Computed values

DFT (r2SCAN) run on Al₄NAs₂Bi (space group I4̄, tetragonal) finished: length of lattice vector a = 5.521 angstrom, lattice parameter c = 10.83 angstrom, density = 4.835 g cm⁻³, mean distance to the closest neighbouring atom = 2.183 angstrom
non-SCC DFTB+LJ (tight binding) run on BN (space group Fmm2), at 1.5 GPa finished: computed band gap = 3.66 eV; vs experiment: BN (hexagonal, P63/mmc) at ambient pressure: band gap = 5.9 eV (direct)
hybrid DFT (HSE06) run on Tm2In (space group P63/mmc), at 4 GPa (remark: doubtful: the cells may be in different spin or electronic states, so their differences needn't come from the stated change) finished: magnetic moment per atom = 1.01 μB/atom
DFT (PBEsol) run on Sr₂Mg₃O₅ (space group Immm, orthorhombic), under uniaxial strain of +0.8% in the [001] direction finished: lowest optical-branch frequency at the BZ center (negative for an imaginary mode) = -100.5 cm^-1, one-third of the trace of the high-frequency dielectric tensor = 3.815, static refractive index n(0) averaged over directions = 1.953
DFT (r2SCAN) run on In₂Al₂SbAs₃ (space group Cm, monoclinic) finished: length of lattice vector a = 14.01 angstrom, unit-cell edge length b = 4.254 angstrom, lattice parameter c = 7.367 angstrom, density = 4.837 g cm⁻³, mean distance to the closest neighbouring atom = 2.529 angstrom, β (conventional cell) = 99.76 deg
vdW-DF2 run on AuAl (space group P6₃/mmc, hexagonal) finished: formation energy from the elements = -0.42 eV per atom; vs experiment: AuAl (β): formation enthalpy = -77.4 kJ/mol
DFT (r2SCAN) run on Ta2Ru3 (space group Fmmm) finished: N(E) within ~0.4 eV of EF = 0.604 states/eV per atom
rev-vdW-DF2 run on Ag₅Al (space group P6̄2m, hexagonal) finished: N(E) within ~0.2 eV of EF = 0.273 states/eV per atom
DFT (r2SCAN) run on SrCuGe (space group P6₃/mmc, hexagonal), -0.8% biaxial strain parallel to (112̄0) finished: length of lattice vector a = 4.147 angstrom, lattice parameter c = 9.266 angstrom, density = 5.348 g cm⁻³, mean distance to the closest neighbouring atom = 2.704 angstrom, minimum first-shell distance around Ge = 2.397 angstrom, longest Ge bond length in the first coordination shell = 2.406 angstrom
hybrid DFT (HSE06) run on Mg4Pt2SnGe (space group P-6m2) finished: N(E) within ~0.2 eV of EF = 0.152 states/eV per atom
DFT (r2SCAN) run on Ba2Zn3Ag (space group R-3m) finished: N(E) within ~0.2 eV of EF = 0.805 states/eV per atom, Drude plasma energy ħω_p averaged over directions = 4.310 eV, intraband plasma frequency ωp (E ∥ ab) = 4.500 eV, ωp ∥ c = 3.901 eV, product of resistivity and electron mean free path, averaged over directions = 12.54 10⁻¹⁶ Ω m², ρ0λ within the basal plane = 11.41 10⁻¹⁶ Ω m²
rigid-ion Morse (force field) run on BaMg₃O₄ (space group Pm3̄m, cubic) finished: bulk modulus B = 92 GPa
DFT (PBEsol) run on SrAl₂ (space group Imma, orthorhombic) finished: N(E) within ~0.4 eV of EF = 0.360 states/eV per atom, product of resistivity and electron mean free path, averaged over directions = 40.65 10⁻¹⁶ Ω m²
hybrid DFT (HSE06) run on Y₂CuAu (space group Fm3̄m, cubic) finished: formation energy from the elements = -0.59 eV per atom
DFT (PBEsol) run on ScZnGa₅ (space group P4/mmm, tetragonal) finished: computed band gap = 0.00 eV
PET-OMat-S (machine-learned potential) run on AgSnGaF₆ (space group P312, trigonal), external pressure of 15 GPa finished: cell volume per atom = 13.0 Å³ per atom